First-principles data

| Formula | Space group | Method | Result |
|---|---|---|---|
| MnICl | P21/c | r2SCAN+U+rVV10 shifted to the HSE06 gap | photon energy hν at the 1 per micron onset of direct absorption 4.51 eV; theoretical absorption onset energy minus bandgap 0.80 eV; photon energy hν at the 10 per micron onset of direct absorption 4.83 eV; linear absorption coefficient (direct transitions, 589 nm) 0.00 per μm; ideal solar cell efficiency for a 0.5 μm thick absorber with direct absorption only 0.0 % |
| BiCdCa2Sb | Cmc2_1 | r2SCAN+rVV10 | formation energy -0.89 eV per atom |
| Pt9MgSc2 | P4/mmm | r²SCAN | ρλ along the worst axis 13.0 ×10⁻¹⁶ Ω m² |
| Pa3LiK4Se8 | R-3m | r2SCAN+rVV10 | DOS at EF with SOC 0.48 per eV per atom |